Simulation summary

DFT (r2SCAN) predicts that Gd2Ni8P in Amm2 has a compression modulus of 157 GPa. DFT (r2SCAN) gives Ba₃Cr₂WO₉ in P6₃/mmc an E_form of -2.9 eV/atom.